compound  symmetry  case  functional  result
Al1 Fe2 Y1  P63/mmc  -  DFT (r2SCAN)  average volume per atom 17 A^3/atom
Si4 Zr5  P41212  (112) surface  DFT (r2SCAN)  E_surf 2.1 J m⁻²
Na4 O6  Cc  (02-21) surface  DFT (r2SCAN)  E_surf 0.4 J m⁻²
Cl7 Cs3 Mg2  I4/mmm  -  hybrid DFT (HSE06)  computed minimum direct energy gap 6.26 eV
1T-titanium disulfide  -  (0001) surface  r2SCAN+rVV10  E_surf 0.2 J m⁻²
Al1 Fe3 Lu2  R-3m  -  DFT (r2SCAN)  density 9.18 g/cm³; energy above the convex hull of competing phases 3 meV atom⁻¹; cohesive energy (E_coh) 4.57 eV atom⁻¹; total density of states (TDOS) at EF 0.66 per eV per atom
As4 Ge1 Sn1 Zn2  I-4  -  hybrid DFT (HSE06)  computed minimum direct energy gap 0.83 eV; computed electronic band gap Eg with SOC included 0.72 eV; density 5.35 g/cm³; energy above the convex hull of competing phases 5 meV atom⁻¹
AgIn3As2Te2  P-4m2  -  hybrid DFT (HSE06)  computed minimum direct energy gap 0.38 eV; density 5.71 g/cm³; energy above the convex hull of competing phases 12 meV atom⁻¹